Calculated properties

| Formula | Space group | System | Method | Result |
|---|---|---|---|---|
| gamma-TiCu | P4/nmm | +1% biaxial strain in the (100) plane | PET-OMat-S (machine-learned potential) | strain energy per atom 1.361 meV atom⁻¹; average in-plane stress (σxx + σyy)/2 (tensile > 0) 1.436 GPa |
| TaNbO5 | Pm | +2% uniaxial strain along [001], other dimensions held | DFT (LDA) | strain energy per atom 5.739 meV atom⁻¹; uniaxial stress (tension positive) 7.043 GPa |
| potassium magnesium hydride | Pm-3m | +0.75% biaxial strain in the (001) plane | PBE+D3 | strain energy per atom 0.339 meV atom⁻¹; average in-plane stress (σxx + σyy)/2 (tensile > 0) 0.553 GPa |
| antimony trisulfide | R-3m | -2.4% biaxial strain in the (0001) plane | PET-OMat-S+D3(BJ) (machine-learned potential) | strain energy per atom 7.440 meV atom⁻¹; average in-plane stress (σxx + σyy)/2 (tensile > 0) -2.046 GPa |